cubic MgGe2Br6 (space group Pa-3) by r2SCAN meta-GGA => Raman shift of the strongest line above 50 cm⁻¹ 231 cm-1, absolute Raman efficiency of the dominant line at wavenumbers greater than 50 cm⁻¹ 272.1 10⁻⁹ per cm and steradian, differential Raman cross-section per unit volume summed over all non-LO lines above 50 cm⁻¹ 903.8 10⁻⁹ per cm and steradian, area fraction of the strongest peak in the Raman spectrum 30 %, maximum zone-center phonon frequency without the nonanalytic correction 254 cm-1
orthorhombic BeSc2Se4 (space group Pnma) by r2SCAN meta-GGA => computed energy band gap 1.65 eV
triclinic LiCuAsP3 (space group P-1), temperature: 600, bands: hse06, carriers: holes, doping: 19 by perturbation theory (r2SCAN) => electronic dielectric constant supplied to AMSET 11.6
orthorhombic In4Te2S (space group P21212) by Boltzmann equation in r2SCAN+rVV10 => ⟨Γ/ω⟩ (phonon BTE, r2SCAN, 300 K) 8.50 %
rhombohedral MgGe3Te4 (space group R3m) by r2SCAN+rVV10 => bulk modulus B 42 GPa
tetragonal ZrOS (space group P4/nmm) by HSE06 with spin-orbit coupling where it matters, averaged at 300 K, over all directions => average hole effective mass (HSE06) 0.60 m_e
hexagonal Li3In3Ge2 (space group P63/mcm) by r2SCAN meta-GGA => width of the spectral range with hyperbolic behavior 0.00 eV, C* value in CIELAB colour space 1, L* 92, color coordinate a* 0.00, b* component in CIE L*a*b* color space -1, lowest plasma energy Ep over electric-field directions 5.48 eV
VW (space group Cmmm), (010) surface by DFT (PBEsol) => surface energy γ 3.22 J/m2
triclinic Bi2Sb2C3H6Te5Cl2 (space group P1) by r2SCAN with spin-orbit coupling => r2SCAN spin splitting at the valence band maximum 145 meV, linear-in-k spin-splitting parameter of the valence band edge from r²SCAN 1.78 eV Å, Rashba contribution to the spin texture at the valence band edge (r2SCAN) 99 %, r²SCAN VB-edge uniaxial spin fraction 58 %, r²SCAN-calculated overall uniaxial share of spin polarisation at the valence band edge 56 %
hexagonal Mo3Tc2Si3 (space group P63/mcm) by r2SCAN meta-GGA => atomic volume 13.9 A^3/atom
ScPtIn (space group P-62m) by linear response in r2SCAN => electron-phonon coupling strength 0.69
Mg2Ni3O8 (space group C2/m), temperature: 300 by r2SCAN+U => lattice thermal conductivity along the most conductive direction at 300 K (BTE, r2SCAN+U) 31.27 W/(m·K), directionally averaged isotopically pure lattice thermal conductivity κ_lat at 300 K from the Boltzmann transport equation with r²SCAN+U 26.30 W/(m·K), r2SCAN+U BTE 4ph share of heat-carrying phonon scattering at T = 300 K 4.2 %, MFP above which phonons contribute half of κL at 300 K from the Boltzmann transport equation with r²SCAN+U 71.3 nm, κL along a at 300 K (BTE, r2SCAN+U) 18.27 W/(m·K), lattice thermal conductivity along the b axis at 300 K (BTE, r2SCAN+U) 29.65 W/(m·K)
Mn3FeNi6 (space group Pm) by r2SCAN meta-GGA => highest magnetic moment on any atom 3.59 Bohr magnetons, saturation magnetization 1.81 T, magnitude of the spin polarization at the Fermi level 27 %, ferromagnetic stabilization energy relative to the lowest competing magnetic order 16 meV per magnetic atom
rhombohedral IrGaSi6 (space group R-3) by HSE06 hybrid DFT => computed minimum vertical gap between the valence and conduction bands 1.43 eV
tetragonal Nb5C4N (space group I4/m) by r2SCAN meta-GGA => atomic volume 11.2 A^3/atom
Sr4Ag2HgCd3V6O24 (space group C2/c) by r2SCAN meta-GGA => bulk modulus B 94 GPa